Calculated properties

Formula	Space group	System	Theory	Remark	Result
wurtz-stannite GaCd2AgS4	-	Bi at the S position (site 3 of 3), 1 in 16	vdW-DF-cx	-	net spin moment of the cell 1 μB
ZnAuLaAs2	P3m1	-	DFT (PBEsol)	-	energy of formation -0.69 eV per atom
BaCuCrTeS2	P21/m	-	r2SCAN+rVV10	-	largest spin moment on one atom 3.092 μB
InYGeS4	P21	Br at the S position (site 1 of 4), 1 in 16	DFT-LDA	-	net spin moment of the cell 0.974 μB; largest spin moment on one atom 0.147 μB
Sn3TeSe8	R-3m	2D sheet, 1 layer	sX-LDA	-	calculated smallest direct gap 1.335 eV
Pt2CoIrLa6	R3	neutral La on the Pt site (next to 1 Ir and 6 La), 30-atom cell, from the pure elements	r2SCAN+rVV10	-	defect formation energy 3.23 eV
beta′-Mg9Si5	-	-	rSCAN	doubtful: it includes the strain energy of another functional's geometry	energy of formation -0.15 eV per atom
Cu2Hf2GeSiSb2	P-4m2	-	DFT-LDA	-	density of states within about 0.4 eV of the Fermi level 0.255 states/eV per atom
Ni6Pd2Fe	C2/m	(100) facet, 10.2 Å film	HSE06 hybrid DFT	doubtful: the run may have ended in a false, metastable or unconverged electronic or spin state	work function 4.21 eV
MoZrPdSe6	Cm	neutral B interstitial, 27-atom cell	optB88-vdW	-	density of states within about 0.4 eV of the Fermi level 0.316 states/eV per atom
ZnBaSi	P63/mmc	(11-20) facet, 6.4 Å film	DFT (PBEsol)	-	surface energy 0.92 J/m²
ZrCuTlSe3	Cmcm	(110) facet, 3.7 Å film	HISS+SOC	-	calculated band gap 1.21 eV